Ag3Li9Sb4 (space group P-43m)
functional: r2SCAN
mh* along the heaviest direction: 0.29 m_0
separation ΔE between the top valence band and the next lower band at the hole band edge: 0.18 eV
minimum CB to CB+1 separation ΔE_min around the CBM: 0.00 eV
closest approach in energy of the top valence band to the next lower band around the VBM: 0.00 eV
magnitude of the exchange splitting of the conduction band edge: 0.00 eV
magnitude of the exchange splitting of the valence band edge: 0.00 eV

Cr2SeSBr2 (space group Pmm2)
functional: r²SCAN+rVV10
mh* along the heaviest direction: 8.37 m_0
separation ΔE between the top valence band and the next lower band at the hole band edge: 0.38 eV
minimum CB to CB+1 separation ΔE_min around the CBM: 0.00 eV
closest approach in energy of the top valence band to the next lower band around the VBM: 0.18 eV